compound & symmetry & case & functional & remark & result \\
\hline
Ba7In3O2 & P2/m & La substituting for Ba (site 3 of 4), 1 in 14 & vdW-DF-C09 & doubtful: it includes the strain energy of another functional's geometry & substitutional energy -0.10 eV \\
Cl₆CsHgIn & #149 & (11-20) surface plane, 13.5 Å thick film & GGA-PBEsol & - & conduction band minimum below the vacuum level 4.32 eV \\
TlIO3 & R3m & neutral Tl vacancy, 45-atom cell & r²SCAN & - & average displacement of first-nearest-neighbor atoms away from the defect site 0.369 Å; max. displacement of host atoms 0.666 Å \\
BGaInP₃ & #8 & Hᵢ×, pure-element reservoirs, 36-atom supercell & vdW-DF2 & doubtful: it includes the strain energy of another functional's geometry & formation enthalpy 0.82 eV \\
VIr7 & Fm-3m & neutral V vacancy, 32-atom cell, Ir-rich & LDA & doubtful: it includes the strain energy of another functional's geometry & formation enthalpy 2.23 eV \\
SrAgAl2Si & Imm2 & (010) surface, 4.4 Å film & r2SCAN+SOC & - & DOS within ~0.2 eV of EF 0.231 states/eV per atom \\
AlP₃Si & #62 & (001) surface plane, 6.1 Å thick film & WC & doubtful: it includes the strain energy of another functional's geometry & surface energy 0.53 J m-2 \\
AsB₃NP & #8 & B_As×, 24-site supercell & GFN1-xTB (tight binding) & - & DOS within ~0.4 eV of EF 0.130 states/eV per atom \\
As₃Ga₃InP & #25 & Si_Ga (next to 3 As and 1 P), 1 of 12 replaced & GGA-PBEsol & doubtful & substitutional energy 1.31 eV \\
In₃Pd₂PtU₃ & #174 & - & HSE & - & DOS within ~0.4 eV of EF 0.451 states/eV per atom; spin polarisation near the Fermi level 11.14 %; largest local magnetic moment (spin contribution) 2.061 μ_B \\
CaIrSn & #157 & V_Ir× (next to 6 Ca and 3 Sn), 27-site supercell & revTPSS & - & DOS within ~0.4 eV of EF 0.494 states/eV per atom \\
Cu₃PSe₄ & #31 & Pb_P, 1 of 4 replaced & r²SCAN & - & unit cell dimension a 7.743 Å; b-axis lattice constant 6.745 Å; c 6.451 Å; mean dopant-site bond length (CN = 4) 2.652 Å; volumetric strain based on volume per atom 3.240 % \\
CsAg3Se2 & C2/m & (100) surface, 7.6 Å film & GW (G0W0 from r2SCAN) & - & calculated energy gap 1.69 eV \\
S₄V₅ & #87 & Br_S, 1 of 12 replaced & r²SCAN & - & DOS within ~0.4 eV of EF 0.631 states/eV per atom \\
Br₂PdSe₆ & #2 & V_Br×, pure-element reservoirs, 27-atom supercell & HSE06+D3(BJ) & doubtful: it includes the strain energy of another functional's geometry & formation enthalpy 2.39 eV \\
Ge₉Sn₇ & #156 & V_Ge× (site 9 of 9), Ge-rich case, periodic cell with 48 atoms & r2SCAN+D3(BJ)-ATM & doubtful: it includes the strain energy of another functional's geometry & formation enthalpy 1.65 eV \\